Calculated properties

When the etch step (*Si)(*SiH)2SiH + HBr(g) → (*Si)(*SiH)2SiBr + H2(g) (HBr replacing H) on (110) surface of silicon with every outermost atom terminated by a single hydrogen atom (1.25 nm² supercell) is calculated with HSE06-D3(BJ)//r2SCAN+rVV10 (remark: not checked against measurements), the adsorption energy before reaction (negative if bound) is -0.18 eV, the reaction energy (from the separated reactants to the separated products) is -0.91 eV and the reaction energy (from the separated reactants to the adsorbed products, before desorption) is -0.22 eV.
When the reaction Sn-O-H* + HfCl4 → Sn-O-HfCl3* + HCl (next cycle's ligand exchange; following O-H* + SnCl4 → O-SnCl3* + HCl and then O-SnCl3* + H2O → O-SnCl2(OH)* + HCl and then O-SnCl2(OH)* + H2O → O-SnCl(OH)2* + HCl and then O-SnCl(OH)2* + H2O → O-Sn(OH)3* + HCl; the grafted Sn is bonded to one O and one OH of the surface) on OH-terminated α-cristobalite SiO2(101), 4.9 single SiOH/nm² (surface cell area 1.63 nm²) is calculated with rev-vdW-DF2//r2SCAN+rVV10 (remark: not checked against measurements), the adsorption energy before reaction (negative if bound) is -1.55 eV, the reaction energy (from the separated reactants to the separated products) is -0.21 eV, the reaction energy (from the separated reactants to the separated products, at the best site found) is -0.47 eV, the reaction energy (from the separated reactants to the adsorbed products, before desorption) is -0.56 eV and the desorption energy of the gaseous product is 0.35 eV.